Task: estimate the DFT (r2SCAN) result for N₃Ta₂W in P31m.
Answer: a-axis lattice constant 5.187 angstrom and lattice parameter c 2.900 angstrom

Q: What does DFT (r2SCAN) give for AsNiPZr₂ in P6₃/mmc?
A: The a-axis lattice constant is 3.793 angstrom and the lattice parameter c is 13.43 angstrom.

Q: What does hybrid DFT (HSE06) give for vanadium at the tellurium position in Na₂O₆SiTe in R3 (1 in 4)?
A: The a-axis lattice constant is 4.972 angstrom, the lattice parameter c is 15.84 angstrom, the avg. dopant–NN distance (6 neighbors) is 1.858 angstrom and the volume change per atom is -0.985 %.

Task: estimate the r2SCAN+rVV10 result for iron at the sulfur position (FeS) in GaS (gallium(II) sulfide) in R3̄m (1 in 26).
Answer: a-axis lattice constant 3.589 angstrom, lattice parameter c 22.62 angstrom, avg. dopant–NN distance (3 neighbors) 2.494 angstrom and volume change per atom -2.740 %

Task: estimate the DFT (PBEsol) result for Ba₃Nb₂O₉Sc in P3̄m1.
Answer: a-axis lattice constant 5.781 angstrom and lattice parameter c 7.081 angstrom

Task: estimate the DFT (r2SCAN) result for BaO₈P₂Se in C2/m.
Answer: a-axis lattice constant 8.050 angstrom, lattice constant b 5.252 angstrom, lattice parameter c 7.892 angstrom, density ρ 4.063 g/cm^3, nearest-neighbor distance averaged over all atoms 1.673 angstrom and lattice angle β of the conventional cell 95.59 °

Task: estimate the DFT (PBEsol) result for ordered ZnGa₁.₅In₁.₅ in C2/m.
Answer: a-axis lattice constant 6.133 angstrom, lattice constant b 16.96 angstrom, lattice parameter c 4.165 angstrom, density ρ 7.173 g/cm^3, nearest-neighbor distance averaged over all atoms 2.871 angstrom and average distance d_avg from In to the 12 nearest atoms 3.075 angstrom

Q: What does r2SCAN+rVV10 give for tantalum at the molybdenum position (TaMo) (site 3 of 3) in ordered W₀.₂₅Mo₀.₇₅SeTe in Pmm2 (1 in 6)?
A: The a-axis lattice constant is 3.451 angstrom, the lattice constant b is 13.70 angstrom, the lattice parameter c is 5.950 angstrom, the avg. dopant–NN distance (6 neighbors) is 2.686 angstrom and the volume change per atom is 0.703 %.